First-principles data

We ran DFT-r2SCAN on HfPt3(001) surface [Pmmn] and found that its work function is 5.29 eV.

When the (110) surface of VFe2Be [Fm-3m] is calculated with DFT-r2SCAN, the work function is 4.76 eV.

When Pd3Pt2(103) surface [I4/mmm] is calculated with DFT-PBEsol, the work function is 5.31 eV.

We ran DFT-r2SCAN on MoPt(011) surface [Pmma] and found that its work function is 4.80 eV.

When Mg2Co3Si(0001) surface [R-3m] is calculated with DFT-r2SCAN, the work function is 3.78 eV.

We ran DFT-PBEsol on CeIr2(110) surface [Fd-3m] and found that its work function is 4.27 eV.

When ZnAl(10-11) surface [R-3m] is calculated with DFT-r2SCAN, the work function is 4.28 eV.

When the (001) surface of ZrRhP [Pnma] is calculated with DFT-r2SCAN, the work function is 3.93 eV.

When the (100) surface of BiIrO4 [P21/c] is calculated with DFT-r2SCAN, the work function is 4.92 eV.

When Zr5Ga3(111) surface [I4/mcm] is calculated with DFT-r2SCAN, the work function is 3.88 eV.

We ran DFT-r2SCAN on Hf6C5N(10-1) surface [C2/m] and found that its work function is 3.55 eV.

We ran DFT-PBEsol on Ti2SiC(10-12) surface [P6_3/mmc] and found that its work function is 3.42 eV.